Simulation summary

| Compound | Space group | Case | Method | Remark | Result |
|---|---|---|---|---|---|
| 6H-ZnS | - | n-type conduction | r2SCAN + spin-orbit coupling | - | thermoelectric power at room temperature and a carrier density of 1e+18 cm⁻³ -285 μV/K; thermoelectric power at room temperature and a carrier density of 1e+19 cm⁻³ -113 μV/K; thermoelectric power at room temperature and a carrier density of 1e+20 cm⁻³ -29 μV/K |
| SrCaMgSbP | Cmc21 | holes | r2SCAN + spin-orbit coupling | The undoped crystal's own electrons and holes change the coefficient by 10 μV/K or more up to 10¹⁸ per cm³ at 900 K, and the second set's often at heavier doping and lower temperature too. Those values hang on the gap, and on giving electrons and holes the same relaxation time. r2SCAN usually makes a gap too narrow. HSE06 gives these bands a gap of 1.39 eV | thermoelectric power at room temperature and a carrier density of 1e+18 cm⁻³ 490 μV/K; thermoelectric power at room temperature and a carrier density of 1e+19 cm⁻³ 296 μV/K; thermoelectric power at room temperature and a carrier density of 1e+20 cm⁻³ 130 μV/K; thermoelectric power at room temperature and a carrier density of 1e+21 cm⁻³ 35 μV/K |
| CdIn4As4Se | R3m | electrons | r2SCAN + spin-orbit coupling | The undoped crystal's own electrons and holes change the coefficient by 10 μV/K or more up to 10¹⁸ per cm³ at 600 K and up to 10¹⁸ at 900 K, and the second set's often at heavier doping and lower temperature too. Those values hang on the gap, and on giving electrons and holes the same relaxation time. r2SCAN usually makes a gap too narrow. HSE06 gives these bands a gap of 0.35 eV | thermoelectric power at room temperature and a carrier density of 1e+18 cm⁻³ -80 μV/K; thermoelectric power at room temperature and a carrier density of 1e+19 cm⁻³ -35 μV/K |
| rhombohedral BaSrBiSbO$_6$ | R3 | n-type conduction | HSE06 + spin-orbit coupling | - | thermoelectric power at room temperature and a carrier density of 1e+18 cm⁻³ -490 μV/K; thermoelectric power at room temperature and a carrier density of 1e+19 cm⁻³ -294 μV/K; thermoelectric power at room temperature and a carrier density of 1e+20 cm⁻³ -122 μV/K; thermoelectric power at room temperature and a carrier density of 1e+21 cm⁻³ -48 μV/K |